Computed values

Si vacancy with added 4 H near the interface of nitrided SiO2 on 4H-SiC(11-20), 4H-SiC side, 2.2 Å from interface no. 1 by HSE06 (remark: one site in one model; the defect moves or rebonds away from this site; includes a wider rearrangement of the stack; not checked against measurements) => EB (positive = exothermic binding) from 4 atomic H, same charge +1 on both sides of the reaction 13.57 eV, EB (positive = exothermic binding) from 4 atomic H, same charge 0 on both sides of the reaction 15.84 eV, binding energy (positive if bound) relative to 4 free H atoms (Fermi level at mid-gap of 4H-SiC) 15.65 eV